Simulation summary

According to DFT-PBE, NiCo2RuSi8 (space group R3m) (+1.5% (0001) biaxial strain) has a DOS near EF (about ±0.4 eV) of 0.350 states/eV per atom and a mean in-plane stress (negative in compression) of 3.990 GPa.
According to DFT-PBEsol, La4Mn3RuSi4 (space group Pmm2) has a DOS near EF (about ±0.4 eV) of 0.839 states/eV per atom, a spin polarization near the Fermi level of -41.54 % and a largest on-site spin moment of 1.989 Bohr magnetons.